According to PBE0-D3(BJ)//ωB97X-D3(BJ), gaseous Rh(CH3C(O)O)F5 (remark: the doublet is spin-contaminated, so the true gap may be twice this) has an energy of the doublet relative to the quartet of 11.5 kJ/mol.